Calculated properties

| formula | symmetry | system | method | remark | result |
|---|---|---|---|---|---|
| C4H7NO4 (solvent: water) | - | singlet, protonated at amine N and carboxyl O; ligand, in any protonation state: iminodiacetate | B3LYP-D4/C-PCM with no outer waters | - | O-H bond length of the most positive H 0.977 Å; zero-point energy 326.2 kJ/mol |
| Ru(c-C(CH2CH2)CHCHCHCHCH)* → Ru* + c-C(CH2CH2)CHCHCHCHCH* on Ru(10-15) | - | - | harmonic transition-state theory on rev-vdW-DF2 | this method missed its lab check on barriers; the barrier may be too low, as DFT didn't follow the whole path | log10 of the forward rate constant in s⁻¹ (200 °C) 2.5; log10 of the forward rate constant in s⁻¹ (300 °C) 4.2; log10 of the forward rate constant in s⁻¹ (400 °C) 5.4; log10 of the backward rate constant in s⁻¹ (300 °C, per site at unit coverages) 6.1 |
| low-density a-InGaZnO4 model with ρ = 5.24 g·cm⁻³ | - | O atom (bonded to 1 In, 1 Ga and 1 Zn; to 1 In, 1 Ga and 2 Zn without the defect; 2.80 Å from the defect) at an O vacancy holding two H (charge 0; as two H on metals; the missing O was bonded to 2 Ga and 2 Zn; nearest metals Ga at 1.8 Å, Zn at 2.1 Å, Ga at 2.7 Å, Zn at 2.7 Å and Zn at 3.6 Å) | DFT (r2SCAN) | such values missed their lab check; a learned potential made the glass; includes a lasting rearrangement of the glass | quadrupole coupling C_Q of ¹⁷O 4.94 MHz; field-gradient asymmetry η 0.32 |
| a-Si3N4 with 4.3 NH2/nm² and 4.3 NH/nm² | - | surface N atom (bonded to H and Si, and to O of the adsorbate; 0.5 Å below the adsorbate-free surface's top heavy atom) beside reacted O2 (split into O (on N) and O (on Si)), surface coverage 0.86 nm⁻² | PBEsol ΔSCF on r²SCAN+rVV10 geometries | its lab check passed, but had no case like this; one small patch, and a learned potential made the glass; the surface is metastable, as it has a lower form; other products may be lower; less sure, as electrons probably drifted into a level that the hole pulls down | core-level N 1s binding energy (from the vacuum level of the adsorbate-free surface, calibrated to one measured line) 403.59 eV; core-level N 1s binding-energy shift (relative to the substrate's own line) 2.43 eV |
| WSi2 | I4/mmm, #139 | free-standing 0.68 nm thick (110) film, 3 layers of atoms, upper face decorated with ordered chlorine adatoms at an areal density of 5.6 nm⁻² | DFT (r2SCAN) | magnetic here, unlike the bulk, perhaps spuriously | relaxed interlayer spacing (layers 1 and 2 from the top) 2.270 Å; relaxed interlayer spacing (layers 2 and 3 from the top) 2.264 Å |
| amorphous Ga2O3 | - | O atom (of a hydroxyl; neighbours Ga at 2.01 Å (which has 5 O), Ga at 2.07 Å (5 O); H at 0.974 Å; 0.97 Å from the defect) at interstitial H (charge +1; as a hydroxyl; nearest metals Ga at 2.5 Å, Ga at 2.6 Å, Ga at 2.6 Å, Ga at 3.2 Å and Ga at 3.3 Å) | r²SCAN ΔSCF | a learned potential made the glass; without the cell's charged background, about 0.2 eV higher per unit of positive charge | core-level O 1s binding-energy shift (relative to its element's mean in the defect-free film) 1.18 eV |
| zinc blende AlN with Mg on 33.3% of the cation sites and V on 16.7% of the cation sites | - | stress-free, one quasi-random Al24Mg16V8N48 cell | HSE06 on r²SCAN+rVV10 geometries | this method missed its lab check | calculated band gap (counting any defect levels) 0.82 eV |
| bare W(110) | - | reaction MoCl5 → MoCl4* + Cl*, 1.13 nm² cell | rev-vdW-DF2//r²SCAN+rVV10 | r2SCAN+rVV10 missed its lab check on barriers; its electronic state is in doubt | transition-state energy (relative to the separated reactants) -6.14 eV |
| one hydrogen atom introduced into the amorphous WN structure | - | in one cell, at the highest saddle of the easiest endless path, with nearby atoms N 1.42, W 1.83, W 2.03 Å away, without zero-point energy | DFT (r2SCAN) | not checked against measurements; for H in metallic glasses such barriers are mostly above the measured ones; a learned potential made the glass | activation energy of permeation (per atom, from H2 gas) 1.02 eV; activation energy of diffusion 1.33 eV |
| cluster of 2 Ir atoms on the bare (010) surface of α-MoO3 | - | no chemical reaction with the support | DFT (PBEsol) | the same calculation in r2SCAN+rVV10 missed its lab check; an atom lies within the surface | energy of the heaped or upright form less the flat-lying form 1.88 eV |
| gas-phase dissociation La(iPrCp)3⁻ (rearranged) → La(iPrCp)2⁻ + iPrCp | - | - | ωB97M-V//ωB97X-D3(BJ) | not checked against measurements; a ground state's spin is unsure; spin-contaminated | dissociation energy at 0 K 4.36 eV |
| zinc- and hafnium-codoped wurtzite AlN, with 8.33% and 8.33% of cation sites occupied, respectively | - | σ = 0, single SQS configuration, Al40Zn4Hf4N48 | r²SCAN+rVV10 | - | effective coordination number of N 3.9; mean bond length of N 1.911 Å |
| gaseous ScCl3(AsH3) | - | name: (arsine)trichloroscandium | binary-encounter-Bethe (BEB) theory on Hartree-Fock orbitals with an ωB97M-V threshold | not checked against measurements; Hartree-Fock's electronic state may differ from DFT's | total electron-impact ionization cross section at 12 eV 0.224 Å²; total electron-impact ionization cross section at 15 eV 2.34 Å²; total electron-impact ionization cross section at 20 eV 6.88 Å²; total electron-impact ionization cross section at 30 eV 12.4 Å²; total electron-impact ionization cross section at 50 eV 16.6 Å²; total electron-impact ionization cross section at 70 eV 17.2 Å² |
| aqueous ligand substitution [TeOF4(OH)]⁻ + HF → [TeOF5]⁻ + H2O | - | - | r²SCAN-D4/SMD//B3LYP-D4 with 12 explicit outer waters | not checked against measurements, and ωB97M-V/SMD's mean absolute error on binding constants is 1.8 log units | log10 of the equilibrium constant at 25 °C -5.1 |
| Sn3GaZr5 | P63/mcm, #193 | DFT-r2SCAN optimised crystal structure | LAK | - | product ρλ of resistivity and mean free path (constant mean free path, along a) 33.9 ×10⁻¹⁶ Ω m²; product ρλ of resistivity and mean free path (constant mean free path, along c) 12.7 ×10⁻¹⁶ Ω m²; product ρλ of resistivity and mean free path (constant mean free path, from the conductivity's mean over directions) 21.8 ×10⁻¹⁶ Ω m² |
| lone Al atom on free-standing graphene with a single C vacancy, strained by +2% biaxially | - | - | RPBE on r²SCAN+rVV10 geometries | not checked against measurements; leaving the opening costs more | barrier to pass through the sheet from where it lands 0.89 eV |
| amorphous HfO2 with 6.7 OH per nm² | - | surface Hf atom (bonded to 6 O, and to O of the adsorbate; 3.2 Å below the adsorbate-free surface's top heavy atom) beside intact adsorbed SiMe3(OMe), coverage 0.84 per nm² | r²SCAN ΔSCF on r²SCAN+rVV10 geometries | its lab check passed, but had no case like this; one small patch, and a learned potential made the glass; its calibration, in a metal, may not carry over; less sure for a transition metal in a compound | core-level Hf 4f7/2 binding energy (from the vacuum level of the adsorbate-free surface, calibrated to one measured line) 20.81 eV |
| vacant O site near the interface of the HfO2/SiO2 stack on the (110) face of Si | - | site bound to 3 Hf in a-HfO2, 4.8 Å away from interface 2, the first between SiO2 and HfO2 | TASK | one site in one model; one charge is only metastable; not converged with the cell's size; a lower structure may be missing; the same calculation in HSE06 missed its lab check | transition level above valence band of Si (+2/+1) 1.11 eV |
| O_i in an Pt(111)/a-ZrO2/Pt(111) stack | - | 0.9 Å from the outermost atomic plane of the electrode at interface 2, 9.9×10¹³ cm⁻² | DFT (r2SCAN) | one site in one model; not checked against measurements | formation energy at the electrode's Fermi level (against O2 molecules) -1.29 eV |
| c-BAs | - | W atom occupying a B lattice site, -1 charge state, W relaxes to an interstitial-like position next to the vacated site | DFT (r2SCAN) | rough, as its electronic state depends on the k-points | on-site force constant of W (softest direction) 26.5 eV/Å²; on-site force constant of W (intermediate direction) 27.8 eV/Å²; on-site force constant of W (stiffest direction) 30.1 eV/Å² |
| Cu–Rh pair (neutral atoms, isolated) | - | energies in the center-of-mass system, classical scattering by the repulsive branch of the lowest state identified | scalar-relativistic CCSD(T) | not checked against measurements | momentum-transfer cross section (at 100 eV) 3.96 Å²; momentum-transfer cross section (at 300 eV) 2.52 Å²; momentum-transfer cross section (at 1000 eV) 1.41 Å² |
| Si(100)-p(2×2) (clean, buckled dimers) | - | surface Si atom (bonded to 3 Si, and to C of the adsorbate; 0.3 Å below the adsorbate-free surface's top heavy atom) beside intact adsorbed RuCp2, surface coverage 0.85 nm⁻² | HSE06 ΔSCF on r²SCAN+rVV10 geometries | its lab check passed, but had no case like this; partly dissociated, with a bond stretched by over 18% | core-level Si 2p3/2 binding energy (from the vacuum level of the adsorbate-free surface, calibrated to one measured line) 104.12 eV; core-level Si 2p3/2 binding-energy shift (relative to the substrate's own line) -0.17 eV |
| sinoite (Si2N2O) | - | N-site vacancy, charge +2, spin 1/2, about C1 symmetry, nucleus: N with 3 Si at 1.69 to 1.74 Å, 1.69 Å from the atom with the most spin | r²SCAN on HSE06 geometries | this charge is never the stable one | quadrupole coupling eQVzz/h of ¹⁴N -2.11 MHz; net spin on the atom (in its Voronoi cell) 0.054 electrons |
| D022 VNi3 | I4/mmm | - | DFT (r2SCAN) | not checked against measurements | share of the Fermi surface area (open sheets) 90 %; share of the Fermi surface area (closed hole pockets) 8 %; share of the Fermi surface area (closed electron pockets) 2 % |
| TiN(111), with a full layer of O in the places of the next N, and H on one O in three | - | reaction OH* + BuPO3H2 → O2P(OH)Bu* + H2O (BuPO3H2 = butylphosphonic acid), 0.93 nm² cell | optB88-vdW//r²SCAN+rVV10 | not checked against measurements | reaction energy (from the separated reactants to the separated products) -0.61 eV |
| CH3C(CH3)O* on TiSi2(131) (C54 phase, Si/Ti termination, cell with a < b < c) | - | - | detailed balance with unit sticking on r²SCAN+rVV10//rev-vdW-DF2 | the same calculation in rev-vdW-DF2 missed its lab check on binding energies | log10 of the desorption rate constant in s⁻¹ (200 °C) -3.2; log10 of the desorption rate constant in s⁻¹ (300 °C) 0.6; log10 of the desorption rate constant in s⁻¹ (400 °C) 3.2 |
| fcc Ir(111)/F (3.5 atoms/nm²)/fcc Ir(111) interface | - | stack given from the bottom upwards, close-packed rows parallel, two leads in alignment | r²SCAN + Landauer transport | this method missed its lab check on sharp joins of pure metals; an idealized interface | specific resistance 0.484 fΩ m²; mean electron reflection probability 47.8 %; Landauer conductance per area 0.9889 ×10¹⁵ S/m² |
| the reaction Ta((CH3)3CN)(N(CH3)2)3(g) + 3 [Al(CH3)2Cl]2(g) → Al3Ta(s) + 3 Al(CH3)Cl2(g) + CH3C(CH2)CH3(g) + 3 CH3NCH2(g) + 3/2 C2H4(g) + HCN(g) + 2 H2(g) + 5 CH4(g) | - | - | r²SCAN+rVV10//rev-vdW-DF2 | this method missed its lab check, putting depositions too far uphill | electronic reaction energy 9.66 eV; reaction free energy with each gas at 1 bar (200 °C) 0.67 eV; reaction free energy with each gas at 1 bar (300 °C) -1.00 eV; reaction free energy with each gas at 1 bar (400 °C) -2.65 eV |
| monolayer MoS2 with an adsorbed In_5 cluster | - | energetically best mounded or standing shape | r²SCAN+rVV10 | - | shortest In-In distance within the cluster 2.86 Å; shortest distance to a surface S atom 2.80 Å; net Bader charge on the cluster 0.88 e; net Hirshfeld spin moment on the cluster 0.5 μB; adhesion energy against the free cluster frozen in this shape (positive if bound) 1.97 eV |
| OH-terminated α-cristobalite SiO2(101), 4.9 single SiOH/nm² | - | reaction O-Si(SiCl3)Cl2* + H2O + H2O → O-Si(SiCl3)Cl(OH)* + HCl + H2O (co-reactant's ligand exchange; following O-H* + Si2Cl6 → O-Si(SiCl3)Cl2* + HCl; the grafted Si is bonded to one O of the surface; SiCl3 = trichlorosilyl), slab model with a 1.63 nm² lateral cell | transition-state theory on rev-vdW-DF2//r²SCAN+rVV10 | r2SCAN+rVV10 missed its lab check on barriers; the products lie above the transition state | log10 of the rate constant of crossing the barrier in s⁻¹ (from the adsorbed state, 100 °C) 3.3; log10 of the rate constant of crossing the barrier in s⁻¹ (from the adsorbed state, 200 °C) 4.9; log10 of the rate constant of crossing the barrier in s⁻¹ (from the adsorbed state, 300 °C) 5.9; log10 of the rate constant of crossing the barrier in s⁻¹ (from the adsorbed state, 400 °C) 6.6 |
| gas-phase dissociative electron attachment e⁻ + Mo(iPrCp)H2 → MoH2⁻ + iPrCp | - | - | r²SCAN-D4//ωB97X-D3(BJ) | not checked against measurements | thermochemical threshold energy at 0 K 2.24 eV |
| a-InGaZnO (In:Ga:Zn = 4:2:3) | - | Ga atom (bonded to 4 O at 1.82 to 1.85 Å), defect-free quenched configuration #2 | HSE06 on r²SCAN geometries | such values missed their lab check; a learned potential made the glass | quadrupole coupling C_Q of ⁷¹Ga 6.7 MHz |